Formula & Space group & System & Method & Result \\
\hline
tetragonal CsGa3 & I-4m2, No. 119 & - & r²SCAN & mass-specific isochoric heat capacity at 298 K 0.282 kJ/(kg K) \\
Ba2NdNbO6 & Fm-3m & electrons & HSE06 & Seebeck coefficient at 600 K and a carrier concentration of 1e+18 cm⁻³ -725 uV/K; Seebeck coefficient at 600 K and a carrier concentration of 1e+19 cm⁻³ -527 uV/K; Seebeck coefficient at 600 K and a carrier concentration of 1e+20 cm⁻³ -329 uV/K; Seebeck coefficient at 600 K and a carrier concentration of 1e+21 cm⁻³ -134 uV/K \\
monoclinic NOSe2Tb3 & C2/m, No. 12 & calculated at 300 K & r²SCAN & median heat-carrier speed in the least thermally conductive direction 1.5 km/s; median relaxation time τ of the heat carriers in the most thermally resistive direction 19 ps \\
Ti3Zn3C & Fd-3m & - & r²SCAN & rms vibrational amplitude of titanium along a single axis at T = 298 K 0.067 angstrom; rms vibrational amplitude of zinc along a single axis at T = 298 K 0.076 angstrom; rms vibrational amplitude of carbon along a single axis at T = 298 K 0.068 angstrom \\